When a substitutional vanadium impurity at the Al site in beta1-AlCu3 (space group No. 225) (1/8 substitution) is calculated with r2SCAN, the DOS near EF (about ±0.4 eV) is 0.325 states/eV per atom, the electron spin polarization in an energy window around EF is 16.12 % and the largest atomic spin magnetic moment is 2.269 Bohr magnetons.

When ordered Ge0.125Si0.875 (space group No. 166) is calculated with LDA, the DOS near EF (about ±0.4 eV) is 0.459 states/eV per atom.